Calculated properties

Y2NiPdGa4 (Amm2) by DFT-r2SCAN -> magnitude of the Pd quadrupole coupling constant 63.5 MHz, max. NQR freq. (Pd) 17.5 MHz
tetragonal Ca2MnAu4Ga3 (P-4m2, #115) by DFT-r2SCAN -> magnitude of the Mn quadrupole coupling constant 3.46 MHz, max. NQR freq. (Mn) 1.04 MHz
hexagonal Sm3NiGaS7 (P63, #173) by DFT-r2SCAN -> magnitude of the Ga quadrupole coupling constant 0.858 MHz, max. NQR freq. (Ga) 0.429 MHz
monoclinic NiCo(TeO3)2 (C2, #5) by r2SCAN+U -> magnitude of the Co quadrupole coupling constant 44.8 MHz, max. NQR freq. (Co) 8.89 MHz, Vzz(Te) -48.6 ×10²¹ V/m², Te-site field-gradient asymmetry parameter 0.25
SrIn2Sn2 (P-3m1) by DFT-r2SCAN -> magnitude of the In quadrupole coupling constant 57.5 MHz, max. NQR freq. (In) 9.58 MHz, Vzz(Sn) -2.79 ×10²¹ V/m², Sn-site field-gradient asymmetry parameter 0.00
monoclinic KSmGeSe4 (P21, #4) by r2SCAN+rVV10 -> magnitude of the Ge quadrupole coupling constant 10.2 MHz, max. NQR freq. (Ge) 1.60 MHz
monoclinic C12H4B2Br2Cl4 (C2/c, #15) by r2SCAN+rVV10 -> magnitude of the Br quadrupole coupling constant 292 MHz, max. NQR freq. (Br) 155 MHz
BaSrBe2Cl8 (R-3) by r2SCAN+rVV10 -> magnitude of the Sr quadrupole coupling constant 10.7 MHz, max. NQR freq. (Sr) 1.78 MHz, Vzz(Be) -0.086 ×10²¹ V/m², Be-site field-gradient asymmetry parameter 0.00, magnitude of the Be quadrupole coupling constant 0.110 MHz, max. NQR freq. (Be) 0.055 MHz
orthorhombic SrCaRh (Cmce, #64) by DFT-r2SCAN -> magnitude of the Ca quadrupole coupling constant 4.47 MHz, max. NQR freq. (Ca) 0.946 MHz, Vzz(Rh) 2.05 ×10²¹ V/m², Rh-site field-gradient asymmetry parameter 0.48
tetragonal BaCa2YPt (P4/mmm, #123) by DFT-r2SCAN -> magnitude of the Ca quadrupole coupling constant 5.77 MHz, max. NQR freq. (Ca) 1.24 MHz, Vzz(Y) -10.1 ×10²¹ V/m², Y-site field-gradient asymmetry parameter 0.00
Pd7GaAs2 (I4/mmm) by DFT-r2SCAN -> magnitude of the As quadrupole coupling constant 27.0 MHz, max. NQR freq. (As) 13.5 MHz
tetragonal Zr4PdSn (P4/mcc, #124) by DFT-r2SCAN -> magnitude of the Pd quadrupole coupling constant 15.5 MHz, max. NQR freq. (Pd) 4.65 MHz, Vzz(Sn) 18.6 ×10²¹ V/m², Sn-site field-gradient asymmetry parameter 0.00
tetragonal La2ZnAl (P4/mmm, #123) by DFT-r2SCAN -> magnitude of the Zn quadrupole coupling constant 1.89 MHz, max. NQR freq. (Zn) 0.568 MHz, Vzz(Al) -1.21 ×10²¹ V/m², Al-site field-gradient asymmetry parameter 0.00, magnitude of the Al quadrupole coupling constant 4.30 MHz, max. NQR freq. (Al) 1.29 MHz
rhombohedral Sr2Cu2Zn15 (R-3m, #166) by DFT-r2SCAN -> magnitude of the Cu quadrupole coupling constant 1.81 MHz, max. NQR freq. (Cu) 0.904 MHz
cubic Cs2KMgF6 (Fm-3m, #225) by DFT-r2SCAN -> magnitude of the K quadrupole coupling constant 0.012 MHz, max. NQR freq. (K) 0.006 MHz, Vzz(Mg) 0.00 ×10²¹ V/m², Vzz(F) -2.65 ×10²¹ V/m², F-site field-gradient asymmetry parameter 0.65
monoclinic Rb2LiPuBr6 (P21/c, #14) by r2SCAN+U -> magnitude of the Li quadrupole coupling constant 0.018 MHz, max. NQR freq. (Li) 0.009 MHz
tetragonal La2ScRh3Ge4 (P-4m2, #115) by DFT-r2SCAN -> magnitude of the Sc quadrupole coupling constant 7.19 MHz, max. NQR freq. (Sc) 1.54 MHz
Rb2Cr(SO4)2·6H2O (P21/c) by r2SCAN+U -> magnitude of the Cr quadrupole coupling constant 19.7 MHz, max. NQR freq. (Cr) 9.90 MHz, Vzz(S) -0.91 ×10²¹ V/m², S-site field-gradient asymmetry parameter 0.58, magnitude of the S quadrupole coupling constant 1.52 MHz, max. NQR freq. (S) 0.803 MHz
rhombohedral Cu2MgSe2 (R-3m, #166) by DFT-r2SCAN -> magnitude of the Mg quadrupole coupling constant 4.51 MHz, max. NQR freq. (Mg) 1.35 MHz, Vzz(Se) 4.91 ×10²¹ V/m², Se-site field-gradient asymmetry parameter 0.00
C10H8FNO2S (P-1) by r2SCAN+rVV10 -> magnitude of the S quadrupole coupling constant 4.03 MHz, max. NQR freq. (S) 2.19 MHz, Vzz(F) 29.2 ×10²¹ V/m², F-site field-gradient asymmetry parameter 0.05
orthorhombic MnAl2Ge (Cmcm, #63) by DFT-r2SCAN -> magnitude of the Al quadrupole coupling constant 6.11 MHz, max. NQR freq. (Al) 1.69 MHz, Vzz(Ge) 14.9 ×10²¹ V/m², Ge-site field-gradient asymmetry parameter 0.14, magnitude of the Ge quadrupole coupling constant 70.5 MHz, max. NQR freq. (Ge) 11.7 MHz
tetragonal Cs4HfTe4 (I-42m, #121) by r2SCAN+rVV10 -> magnitude of the Hf quadrupole coupling constant 60.7 MHz, max. NQR freq. (Hf) 13.0 MHz, Vzz(Te) 2.08 ×10²¹ V/m², Te-site field-gradient asymmetry parameter 0.04
rhombohedral MgMnAu4Al2 (R-3m, #166) by DFT-r2SCAN -> magnitude of the Al quadrupole coupling constant 0.336 MHz, max. NQR freq. (Al) 0.101 MHz
cubic CsSnBO3 (P213, #198) by DFT-r2SCAN -> magnitude of the O quadrupole coupling constant 3.60 MHz, max. NQR freq. (O) 1.05 MHz
trigonal Fr2NaMnH6 (P-3m1, #164) by DFT-r2SCAN -> magnitude of the H quadrupole coupling constant 0.049 MHz, max. NQR freq. (H) 0.037 MHz
LaPdAsO (P4/nmm) by DFT-r2SCAN -> magnitude of the As quadrupole coupling constant 20.5 MHz, max. NQR freq. (As) 10.2 MHz, Vzz(O) 0.53 ×10²¹ V/m², O-site field-gradient asymmetry parameter 0.00, magnitude of the O quadrupole coupling constant 0.327 MHz, max. NQR freq. (O) 0.098 MHz
monoclinic NaSrB5O9 (P21/c, #14) by DFT-r2SCAN -> magnitude of the Sr quadrupole coupling constant 46.0 MHz, max. NQR freq. (Sr) 7.63 MHz
Zn3GaAl3 (P63/m) by DFT-r2SCAN -> magnitude of the Ga quadrupole coupling constant 1.01 MHz, max. NQR freq. (Ga) 0.504 MHz, Vzz(Al) 0.48 ×10²¹ V/m², Al-site field-gradient asymmetry parameter 0.93, magnitude of the Al quadrupole coupling constant 1.70 MHz, max. NQR freq. (Al) 0.455 MHz
tetragonal Mg2HfSn (P4/mmm, #123) by DFT-r2SCAN -> magnitude of the Hf quadrupole coupling constant 337 MHz, max. NQR freq. (Hf) 72.3 MHz, Vzz(Sn) 14.0 ×10²¹ V/m², Sn-site field-gradient asymmetry parameter 0.00
tetragonal MgIn5Ga2 (I4/mmm, #139) by DFT-r2SCAN -> magnitude of the Ga quadrupole coupling constant 4.35 MHz, max. NQR freq. (Ga) 2.18 MHz
tetragonal Ti3TaRu2 (P4/mmm, #123) by DFT-r2SCAN -> magnitude of the Ru quadrupole coupling constant 6.96 MHz, max. NQR freq. (Ru) 2.09 MHz
monoclinic LiSrAmTeO6 (Pc, #7) by DFT-r2SCAN -> magnitude of the Sr quadrupole coupling constant 41.5 MHz, max. NQR freq. (Sr) 6.72 MHz, Vzz(Te) 0.90 ×10²¹ V/m², Te-site field-gradient asymmetry parameter 0.35